CdClI (space group P21/m)
functional: HSE06+D3
calculated energy band gap: 3.47 eV

MnSn2 (space group I4/mcm), +2.4% biaxial strain in the (110) plane, other dimensions held
functional: optB88-vdW
N(E) within ~0.2 eV of EF: 0.837 states/eV per atom
near-EF spin polarization: -29.22 %
largest single-site spin moment (m_max): 2.942 μB
observed: unstrained MnSn2 (I4/mcm): ordered moment 2.33 μB (for Mn)